With r2SCAN ΔSCF on r2SCAN+rVV10 geometries, we obtain for an F atom (bonded to Si; F-Si 1.63 Å; one of 2 alike) of intact adsorbed SiF4 on InGaZnO4 (amorphous, 6.9 surface OH per nm²) (coverage 0.86 per nm²) (remark: its lab check passed, but had no case like this; one small patch, and a learned potential made the glass; the surface is metastable, as it has a lower form; a bond of the surface opens) a core-level F 1s binding energy (from the vacuum level of the adsorbate-free surface, calibrated to one measured line) of 690.55 eV.

Calculations on an O atom (bonded to 3 Ga at 1.81 to 2.06 Å) in amorphous Ga2O3 (defect-free, quenched sample 1) with r2SCAN meta-GGA (remark: such values missed their lab check; a learned potential made the glass) yield a quadrupole coupling C_Q of ¹⁷O of 5.44 MHz and a field-gradient asymmetry η of 0.40.

With optB88-vdW//rev-vdW-DF2, we obtain for the surface reaction CH3CH2I_ads → CH2CH2I_ads + H_ads on Ru(0001) with 5.9 × 10¹⁴ cm⁻² of preadsorbed CH3 (1.02 nm² cell) (remark: the same calculation in rev-vdW-DF2 missed its lab check on clean surfaces' barriers; the saddle is mainly another motion than the bond's breaking; the clean surface's value is doubtful; further bonds break past the saddle; the top lies below the separated reactants or products) an energy of the transition state less that on the clean surface, both relative to the gas of 0.24 eV.

Calculations on HCO(a) → CH(a) + O(a) on the Mo(321) facet with rev-vdW-DF2 yield a C-O distance in the transition state (breaking bond) of 1.80 Å, a magnitude of the transition state's imaginary frequency (rigid slab) of 471 cm-1, a net Bader charge on the adsorbate in the transition state of -1.43 e and a zero-point correction to the forward barrier of -0.04 eV.

With optB88-vdW//rev-vdW-DF2, we obtain for the formation of 2 OH* from H2O* and O* on the Si-terminated (110) facet of Mo5Si3 (remark: not checked against measurements) a reaction energy (each species adsorbed separately) of -0.40 eV.

With HISS, we obtain for a Si dangling bond (backed by two O and one Si) near the interface of SiO2 on Si(001) (model 2) (0.9 Å into the amorphous SiO2 from interface 1, total charge 0, reaction: Si• + H2O → Si-OH + H) (remark: one path at one site in one model; the bonds that change differ from those named; not checked against measurements) an energy of the transition state relative to the neutral dangling bond alone and H2O in the gas of 0.65 eV and an energy of the final state relative to the neutral dangling bond alone and H2O in the gas of -0.20 eV.

Calculations on B on Ga's site next to Li on Ga's site in wurtzite GaN in P63mc (in its lowest form at each charge) with r2SCAN meta-GGA (remark: not checked against measurements) yield a relaxation volume (charge -2, Fermi level at the valence band top) of -11.6 Å³, a relaxation volume (charge -2, Fermi level at the conduction band bottom) of -23.1 Å³, a slope of the formation energy with tensile biaxial strain in the (001) plane (charge -2, Fermi level at the valence band top) of 254 meV/%, a slope of the formation energy with tensile strain under uniaxial stress along [100] (charge -2, Fermi level at the valence band top, minimum over orientations) of 59 meV/% and a slope of the formation energy with tensile strain under uniaxial stress along [100] (charge -2, Fermi level at the valence band top, maximum over orientations) of 105 meV/%.

With optB88-vdW//r2SCAN+rVV10, we obtain for the reaction [C2H5O]* + Hf(NMe2)4 → NMe2* + [C2H5O]Hf(NMe2)3 (Hf(NMe2)4 = tetrakis(dimethylamido)hafnium) at a full inhibitor layer of ethanol (bound by EtOH + OH* → C2H5O* + H2O; 5.4 per nm²), less one molecule per cell, on amorphous Al2O3 with 7.2 OH per nm² (1.11 nm² cell) (remark: not checked against measurements; one patch of a glass that a learned potential made; the slab has a lower form) a reaction energy (from the separated reactants to the adsorbed products) of -0.91 eV.

Calculations on wurtzite Al0.75Sc0.25N with silicon substituted on 6.25% of cation sites and a compensating cation-vacancy concentration of 2.08% of cation sites (stress-free, one quasi-random Al32Sc12Si3N48 cell, single domain) with DFT (PBEsol) (remark: not checked against measurements) yield an elastic constant C11 of 304 GPa, an elastic constant C12 of 141 GPa, an elastic constant C13 of 117 GPa, an elastic constant C33 of 216 GPa and an elastic constant C44 of 93 GPa.

Calculations on the Σ75 (7-51)[11-2] symmetric tilt grain boundary in fcc Au with r2SCAN meta-GGA (remark: a lower structure may exist; may depend on the cell's size; the boundary is a wide layer) yield a radius of the largest interstitial hole, to the nearest nucleus of 2.04 Å.

Calculations on gaseous SFCl (name: chlorofluorosulfur) with ωB97X-D3(BJ) yield a zero-point energy of 0.104 eV.

With harmonic transition-state theory on optB88-vdW//rev-vdW-DF2, we obtain for cyclo[CH2CH2CHCHCH2CHCHCH]* → cyclo[CH2CHCHCH2CHCHCHCH]* + H* on Cu(111) (remark: the same calculation in rev-vdW-DF2 missed its lab check on barriers) a log10 of the forward rate constant in s⁻¹ (200 °C) of 4.1, a log10 of the forward rate constant in s⁻¹ (300 °C) of 5.7, a log10 of the forward rate constant in s⁻¹ (400 °C) of 6.8 and a log10 of the backward rate constant in s⁻¹ (300 °C, per site at unit coverages) of 8.6.

Calculations on a perovskite cell of 8 SrTiO3 units with co-substitution of 1 Sr by La and 1 Ti by Sc (one quasi-random cell, stress-free, space group R3, pseudocubic axes a ≤ b ≤ c, single domain at 0 K and fixed strain) with r2SCAN+rVV10 with PBEsol's Born charges and ε∞ (remark: this method missed its lab check; a very soft mode makes the permittivity uncertain along one axis; the cell is polar, so this may be a frozen ferroelectric's response; omits the quantum motion that keeps real SrTiO3 non-polar) yield a lowest principal static permittivity of 107, a middle principal static permittivity of 140 and a highest principal static permittivity of 140.

Calculations on the point defect O_i in rutile SnO2 (in its lowest form at each charge) with r2SCAN meta-GGA (remark: one charge would lose its carrier to a band; not checked against measurements) yield a transition level above valence band (+1/0) of 0.00 eV, a pressure coefficient of the transition level's height above the valence band (+1/0) of -16 meV/GPa and a pressure coefficient of the transition level's depth below the conduction band (+1/0) of 69 meV/GPa.

Calculations on a freestanding (011)-oriented monoclinic ZrO2 (P21/c) thin film with a thickness of 8 cation layers (1×2 cell, bare) with one-shot HSE06 on r2SCAN+rVV10 orbitals and geometries (remark: not checked against measurements) yield a surface energy (mean of both faces) of 1.49 J/m² and an energy relative to the bulk monoclinic (P21/c) phase of 439.8 meV per cation.

With optB88-vdW//rev-vdW-DF2, we obtain for transfer of one I atom from adsorbed cyclo[C(CH2CH3)(SiI3)CHCHCHCH] to the surface, giving cyclo[C(CH2CH3)(SiI2)CHCHCHCH]*, on the silicon-terminated (111) facet of CoSi2 (remark: the same calculation in rev-vdW-DF2 missed its lab check) an activation barrier from the adsorbed reactant of 0.47 eV and an energy of the transition state relative to the gas-phase reactant of -0.49 eV.